First-principles data

crystal	case	theory	remark	result
the reaction CH3OH* → CH2OH* + H* on Ru(10-15) precovered with 1.8 PhEt per nm²	1.69 nm² cell, PhEt: ethylbenzene	harmonic transition-state theory on RPBE//rev-vdW-DF2	the reactant is unbound in this method, so this means little	log10 k_f(200 °C) in s⁻¹ 6.0; log10 k_f(300 °C) in s⁻¹ 7.0; log10 k_f(400 °C) in s⁻¹ 7.8
HF(ads) → F(ads) + H(ads) on Rh(111) with 13.9 F atoms per nm² preadsorbed	cell cross-section 1.01 nm^2	harmonic transition-state theory on r2SCAN+rVV10//rev-vdW-DF2	the same calculation in rev-vdW-DF2 missed its lab check on clean surfaces' barriers; an adsorbed state may be short-lived; the slab's lower magnetic state isn't used	log10 k_f(200 °C) in s⁻¹ -9.1; log10 k_f(300 °C) in s⁻¹ -5.4; log10 k_f(400 °C) in s⁻¹ -2.8
*SiH4 → *SiH3 + *H on (CH3)3CN*-precovered Mo(110), 2.9 (CH3)3CN* nm⁻²	cell cross-section 1.75 nm^2	harmonic transition-state theory on r2SCAN+rVV10//rev-vdW-DF2	the same calculation in rev-vdW-DF2 missed its lab check on clean surfaces' barriers; it may split as it lands	log10 k_f(200 °C) in s⁻¹ 11.3; log10 k_f(300 °C) in s⁻¹ 11.6; log10 k_f(400 °C) in s⁻¹ 11.8
*H2O → *OH + *H on Ir(111) predosed with oxygen to 9.7 atoms nm⁻²	cell cross-section 1.03 nm^2	harmonic transition-state theory on r2SCAN+rVV10//rev-vdW-DF2	the same calculation in rev-vdW-DF2 missed its lab check on clean surfaces' barriers; the layer rearranges into a higher form than its reference, and a lower one may exist; the search may have missed a lower arrangement of the layer	log10 k_f(200 °C) in s⁻¹ -0.1; log10 k_f(300 °C) in s⁻¹ 2.1; log10 k_f(400 °C) in s⁻¹ 3.6; log10 of the reverse rate coefficient in s⁻¹ per surface site at 300 °C, for unit coverages of the reacting species 9.6; log10 of the unblocked reaction probability per gas-surface encounter at 300 °C (no blocking by the layer) -9.6
reaction Mo(N(CH3)2)2(NH3)* → Mo(N(CH3)2)(NH3)* + N(CH3)2* on Mo/N-terminated β-Mo2N(001)	-	harmonic transition-state theory on r2SCAN+rVV10//rev-vdW-DF2	the same calculation in rev-vdW-DF2 missed its lab check on barriers	log10 k_f(200 °C) in s⁻¹ 1.9; log10 k_f(300 °C) in s⁻¹ 4.0; log10 k_f(400 °C) in s⁻¹ 5.4; log10 of the reverse rate coefficient in s⁻¹ per surface site at 300 °C, for unit coverages of the reacting species 10.9